Formula & Symmetry & Case & Functional & Result \\
\hline
CdSnSb$_2$ & No. 160 & - & PBE & lowest q = 0 optical phonon frequency ν$_{opt}$ (minus sign if imaginary) 31.26 cm⁻¹ \\
wurtzite GaP & No. 186 & - & PET-MAD-S 1.6 (machine-learned potential) & lowest q = 0 optical phonon frequency ν$_{opt}$ (minus sign if imaginary) 81.73 cm⁻¹ \\
BN & P-6m2 & +3% biaxial strain in the (0001) plane & rev-vdW-DF2 & lowest q = 0 optical phonon frequency ν$_{opt}$ (minus sign if imaginary) 58.81 cm⁻¹ \\
Ru$_3$Rh & No. 221 & +2% biaxial strain in the (110) plane & PET-MAD-S 1.6 (machine-learned potential) & lowest q = 0 optical phonon frequency ν$_{opt}$ (minus sign if imaginary) 76.52 cm⁻¹ \\
InTe & No. 12 & on the lattice of InSe & PBE+D3(BJ) & lowest q = 0 optical phonon frequency ν$_{opt}$ (minus sign if imaginary) 32.49 cm⁻¹ \\
TiTaRu$_2$ & No. 123 & - & PBE & lowest q = 0 optical phonon frequency ν$_{opt}$ (minus sign if imaginary) 118.9 cm⁻¹ \\
TiSiO$_4$ & No. 5 & - & SevenNet-0 (machine-learned potential) & lowest q = 0 optical phonon frequency ν$_{opt}$ (minus sign if imaginary) -29.89 cm⁻¹ \\
Cs$_2$FBr & No. 166 & on the lattice of Cs2FCl & PBE & lowest q = 0 optical phonon frequency ν$_{opt}$ (minus sign if imaginary) 49.30 cm⁻¹ \\
Ni$_2$GeTi & No. 59 & - & MACE-MPA-0 (machine-learned potential) & lowest q = 0 optical phonon frequency ν$_{opt}$ (minus sign if imaginary) 101.8 cm⁻¹ \\
ZrCoBi & F-43m & -1.5% uniaxial strain along [001], other dimensions held & PBEsol & lowest q = 0 optical phonon frequency ν$_{opt}$ (minus sign if imaginary) 179.6 cm⁻¹; average high-frequency dielectric constant 19.87; static refractive index n(0) averaged over directions 4.458 \\
TaHf$_2$C$_3$ & No. 164 & - & PET-MAD-S 1.6 (machine-learned potential) & lowest q = 0 optical phonon frequency ν$_{opt}$ (minus sign if imaginary) 93.89 cm⁻¹ \\
HfVN$_2$ & No. 59 & - & PBE & lowest q = 0 optical phonon frequency ν$_{opt}$ (minus sign if imaginary) 134.9 cm⁻¹ \\